SevenNet-l3i5 (machine-learned potential) run on TaNbMoCo9 (R3m) finished: C44 = 54.01 GPa, maximum zone-centre phonon frequency ω_max of the modelled cell = 278.6 cm-1, mixing energy relative to Ta2MoCo9 and Nb2MoCo9 in the R3m structure = 3.972 meV/atom
GGA-PBEsol run on In3PAsSb (P3m1) (remark: doubtful) finished: C44 = 21.81 GPa, Hill-averaged Poisson ratio = 0.321, Vickers hardness predicted by an empirical model = 3.236 GPa, longitudinal wave speed cL in a polycrystal = 3.877 km/s, vt (polycrystal) = 1.992 km/s, Debye temperature derived from elastic moduli = 215.4 K